Simulation summary

| Formula | Symmetry | Case | expt. | Theory | Remark | Result |
|---|---|---|---|---|---|---|
| cubic double perovskite Sr2AlNbO6 | - | -0.5% equibiaxial strain in (110) | unstrained Sr2AlNbO6 (Fm-3m): static permittivity 19 (ceramic, at 8.3 GHz, sintered in oxygen) | PBEsol | - | static k value 27.2 |
| Li4SrSb2 | R-3m | - | - | PBEsol | - | bulk modulus K 32 GPa |
| ordered Cd0.75Hg0.25S | R3m | - | - | r2SCAN0 | - | calculated lowest direct bandgap 2.340 eV |
| BaSrMgAs2 | Cmc21 | - | - | PBEsol | - | calculated lowest direct bandgap 1.094 eV |
| NbMo2Ru9 | P-3m1 | - | - | r2SCAN | - | DOS within ~0.4 eV of E_F 0.957 states/eV per atom; frequency of the highest optical mode at Γ in the computed cell 227.4 1/cm; E_mix (ref. NbRu3 and MoRu3, both Pm-3m) -3.444 meV per atom |
| CdHgS2 | I-42d | +1.5% biaxial strain in the (100) plane | - | r2SCAN | - | lowest optical phonon frequency at Γ (imaginary shown as negative) 28.31 1/cm |
| ordered Zn0.5Hg0.5O | C2/c | - | - | r2SCAN | doubtful | static k value 14.1 |
| Pb2HfZrO6 | Imm2 | - | - | r2SCAN | - | average high-frequency dielectric constant 5.292; directionally averaged long-wavelength refractive index 2.300 |
| AlB2P3 | P3m1 | - | - | r2SCAN | without LO-TO splitting | highest phonon wavenumber at q = 0 (without LO–TO splitting) 761 1/cm |
| AgCuGa2Se4 | I-4 | under 6 GPa pressure | - | HSE06 | without LO-TO splitting | highest phonon wavenumber at q = 0 (without LO–TO splitting) 283 1/cm |
| In3P2As | Pmn21 | - | - | PBEsol | - | polycrystalline shear modulus in the Voigt-Reuss-Hill approximation 30.32 GPa; VRH-averaged elastic modulus E 78.39 GPa; Poisson's ratio (Voigt–Reuss–Hill average) 0.293; empirically estimated Vickers hardness 4.579 GPa; longitudinal acoustic velocity (polycrystalline average) 4.516 km s⁻¹; polycrystalline transverse sound velocity 2.446 km s⁻¹ |
| BaSrZnGe | Amm2 | - | - | r2SCAN | - | DOS within ~0.2 eV of E_F 0.577 states/eV per atom; average v_F 2.103 10⁵ m/s; Drude plasma energy ħω_p averaged over directions 1.513 eV; ρ × λ (directional average) 55.45 10⁻¹⁶ Ω m² |
| Cs3KAg4O4 | P1 | - | - | r2SCAN | - | heat of formation -0.83 eV per atom |
| ZrMoS2Te2 | P-6m2 | - | - | r2SCAN | - | net magnetization 0.00 μ_B/atom |
| ordered Ta0.5Nb0.5Mo | C2/m | - | - | r2SCAN+D3(BJ)-ATM+SOC | - | volume per atom 16.5 Å³ per atom |
| RbNaBe2P2 | P4mm | - | - | PBEsol | - | heat of formation -0.41 eV per atom |
| Ga3AlN4 | I-42m | - | - | PBEsol | without LO-TO splitting | highest phonon wavenumber at q = 0 (without LO–TO splitting) 701 1/cm |
| ordered Hf0.5Ti0.5Au | P4mm | under 5 GPa pressure | - | r2SCAN | - | lowest optical phonon frequency at Γ (imaginary shown as negative) 103.5 1/cm |
| Rh4As4Se3S | R3 | - | - | DD-r2SCANH | - | calculated E_g 1.40 eV |
| MgYScPt2 | I-4m2 | +1% equibiaxial strain in (001) | - | r2SCAN | - | lattice parameter a 4.167 Å; cell parameter along the c axis 12.08 Å; density ρ 8.683 g/cc; average nearest-neighbour interatomic distance 2.778 Å; shortest Y–X distance (X in the first shell) 3.229 Å; longest Y–X distance (X = first-shell neighbor) 3.229 Å |
| La2Al3Si | Pmm2 | - | - | SevenNet-0 (machine-learned potential) | - | polycrystalline shear modulus in the Voigt-Reuss-Hill approximation 24.03 GPa; VRH-averaged elastic modulus E 64.07 GPa; Poisson's ratio (Voigt–Reuss–Hill average) 0.333; longitudinal acoustic velocity (polycrystalline average) 4.643 km s⁻¹; polycrystalline transverse sound velocity 2.323 km s⁻¹; θ_D from the mean sound velocity 268.8 K |
| BaO3 | Aea2 | - | - | HSE06 | - | bulk modulus K 49 GPa |
| Ag2SnSb | R3m | - | - | r2SCAN+SOC | doubtful: it includes the strain energy of another functional's geometry | heat of formation 0.14 eV per atom |
| CaVZnF6 | P312 | +2.4% equibiaxial strain in (0001) | - | r2SCAN | - | volume per atom 13.3 Å³ per atom |